DFT results

1. pyrochlore indium disilicate: hybrid DFT (HSE06) computed lowest direct band-gap energy E_dir 4.297 eV
2. orthorhombic ordered Li4Sn0.5Si0.5O4 [Amm2, orthorhombic]: evGW0@PBEsol computed lowest direct band-gap energy E_dir 6.458 eV
3. NaYPo2 [R-3m]: DFT (r2SCAN) computed lowest direct band-gap energy E_dir 2.230 eV
4. cubic potassium hexafluoroantimonate [Fm-3m, cubic], +1.5% [001] uniaxial strain: HSE06@PBE computed lowest direct band-gap energy E_dir 7.815 eV
5. monoclinic Ga2AlP3 [Cm, monoclinic]: WC computed lowest direct band-gap energy E_dir 1.484 eV
6. tetragonal ordered Sc0.5In0.25Al0.25N [P4mm, tetragonal]: DFT (LDA) computed lowest direct band-gap energy E_dir 0.363 eV
7. Li2O [Pnma], +3% biaxial strain in the (100) plane: MN15 computed lowest direct band-gap energy E_dir 8.623 eV
8. CaGa2S4 [I422]: GW (G₀W₀@HSE06) computed lowest direct band-gap energy E_dir 4.956 eV; vs expt.: CaGa2S4 (orthorhombic, Fddd): band gap 4.2 eV
9. trigonal Sc2CI2 [P-3m1, trigonal]: M06-SX computed lowest direct band-gap energy E_dir 2.200 eV
10. SiAs2O7 [P63/m]: DD-RSH-CAM computed lowest direct band-gap energy E_dir 7.727 eV
11. InGaS2Se [Cmc21]: B1WC computed lowest direct band-gap energy E_dir 2.484 eV, median photon energy hν for optical transitions 6.286 eV
12. tetragonal ordered CaHf0.5Ti0.5O3 [I4/m, tetragonal], at 6 GPa: PBE0 computed lowest direct band-gap energy E_dir 5.416 eV
13. monoclinic C4HN5 [P2_1/c, monoclinic]: rVV10 computed lowest direct band-gap energy E_dir 3.785 eV
14. hexagonal Sr2CuZn2Sb3 [P6_3/mmc, hexagonal]: HSE12 computed lowest direct band-gap energy E_dir 0.315 eV
15. orthorhombic C6H4IN3 [Fdd2, orthorhombic]: DFT (LDA) computed lowest direct band-gap energy E_dir 2.700 eV
16. tetragonal Li2MoTe4 [I-42m, tetragonal], at 4 GPa: hybrid DFT (HSE06) computed lowest direct band-gap energy E_dir 0.863 eV
17. LiTiRhPb [F-43m]: TASK computed lowest direct band-gap energy E_dir 1.719 eV
18. β-Ga2Se3 [Cc], +1% uniaxial strain along [010]: WC computed lowest direct band-gap energy E_dir 1.057 eV; vs expt.: unstrained Ga2Se3 (β, Cc): band gap 1.98 eV (300 K, electrical)
19. CuAlF4 [P-43m]: B3LYP computed lowest direct band-gap energy E_dir 2.643 eV
20. rhombohedral Ag6SeO6 [R-3, rhombohedral], cell parameters taken from Ag6TeO6: hybrid DFT (HSE06) computed lowest direct band-gap energy E_dir 1.327 eV
21. Mg3Hg2Se5 [I-4m2]: hybrid DFT (HSE06) computed lowest direct band-gap energy E_dir 1.435 eV, harmonic mean of the directional hole effective masses 0.432 m₀
22. rhombohedral Sc2In2BN5 [R3m, rhombohedral]: GW (G₀W₀@r²SCAN) computed lowest direct band-gap energy E_dir 2.176 eV
23. monoclinic Mg2SnGe2O8 [C2/m, monoclinic]: B3LYP computed lowest direct band-gap energy E_dir 5.243 eV
24. rhombohedral RbYIn2Br6 [R3, rhombohedral], under biaxial strain of +1.6% in the (10-10) plane: hybrid DFT (HSE06) computed lowest direct band-gap energy E_dir 4.209 eV
25. orthorhombic iodine: rev-vdW-DF2 computed lowest direct band-gap energy E_dir 1.037 eV; vs expt.: band gap 1.3 eV
26. YSc3AlN5 [Imm2]: BEEF-vdW computed lowest direct band-gap energy E_dir 0.825 eV
27. tetragonal ordered K0.25Rb0.75LiTe [I4mm, tetragonal], under biaxial strain of -0.5% in the (001) plane: N12 computed lowest direct band-gap energy E_dir 2.148 eV
28. tetragonal ordered Zn0.6Hg0.4S0.8Se0.2 [I-4m2, tetragonal]: hybrid DFT (HSE06) computed lowest direct band-gap energy E_dir 1.281 eV
29. Sc3AlSe3S3 [R3]: DFT (r2SCAN) computed lowest direct band-gap energy E_dir 1.960 eV
30. α-cristobalite germanium dioxide [P4_12_12, tetragonal], under biaxial strain of +2.4% in the (100) plane: hybrid DFT (HSE06) computed lowest direct band-gap energy E_dir 5.524 eV, harmonic mean of the directional hole effective masses 2.812 m₀, E_strain 2.365 meV/atom, average in-plane normal stress (+ tensile, − compressive) 1.157 GPa; vs expt.: unstrained GeO2 (rutile, P42/mnm): band gap 4.6 eV
31. CdAl2O4 [R3m]: EV93 computed lowest direct band-gap energy E_dir 2.546 eV
32. monoclinic ScAg2SbS4 [P2/m, monoclinic]: PBE0 computed lowest direct band-gap energy E_dir 2.333 eV, median photon energy hν for optical transitions 4.921 eV